## BaCsIO$_6$Sr (space group R3, rhombohedral)
r²SCAN results
Debye temperature from elastic constants: 268.7 K

## Ge$_2$N$_4$Sn (space group Imma, orthorhombic)
PET-OMat-S (machine-learned potential) results
Debye temperature from elastic constants: 655.9 K

## Al$_9$HfNbTa (space group Fmm2, orthorhombic)
PBEsol results
Debye temperature from elastic constants: 538.2 K

## C$_4$Nb$_3$Ti (space group Cmmm, orthorhombic)
PBEsol results
Debye temperature from elastic constants: 812.2 K

## BaCa$_2$Zn$_2$ (space group Cmmm, orthorhombic)
PBEsol results
Debye temperature from elastic constants: 196.8 K

## MgCd2STe2 (space group Cm)
r²SCAN results
Debye temperature from elastic constants: 190.0 K

## ZrAl2Si (space group I4/mmm)
PBEsol results
Debye temperature from elastic constants: 556.9 K

## HfPtRh$_2$ (space group P4/mmm, tetragonal)
HSE06 results
Debye temperature from elastic constants: 403.9 K

## TiPtSi (space group F-43m)
PET-OMAD-S (machine-learned potential) results
Debye temperature from elastic constants: 359.9 K

## CN$_3$Ta$_2$W$_2$ (space group Pm, monoclinic)
PBEsol results
Debye temperature from elastic constants: 603.7 K

## CrRh (space group P4/mmm, tetragonal)
HSE06 results
Debye temperature from elastic constants: 590.5 K

## BGa$_2$InPSb$_3$ (space group Cm, monoclinic)
PET-OMAD-S (machine-learned potential) results
Debye temperature from elastic constants: 246.3 K

## HfIr$_2$Sc$_3$ (space group Fmm2, orthorhombic)
HSE06 results
Debye temperature from elastic constants: 191.5 K

## ordered Ba$_2$Sb$_{0.5}$P$_{0.5}$ (space group Cmcm, orthorhombic)
HSE06 results
Debye temperature from elastic constants: 154.2 K

## O$_2$SSc$_2$ (space group P$\bar{3}$m1, trigonal)
r²SCAN results
Debye temperature from elastic constants: 640.2 K

## Al$_4$CuRh$_3$ (space group Pmmm, orthorhombic)
PBEsol results
Debye temperature from elastic constants: 399.9 K